Mo(110) with adsorbed MoOCl4 | detailed balance with unit sticking on rev-vdW-DF2 (remark: this method missed its lab check on binding energies; some starts fell apart, so it may be short-lived) | base-10 logarithm of the desorption rate constant in s⁻¹ at 200 °C: -46.6 | base-10 logarithm of the desorption rate constant in s⁻¹ at 300 °C: -35.5 | base-10 logarithm of the desorption rate constant in s⁻¹ at 400 °C: -27.7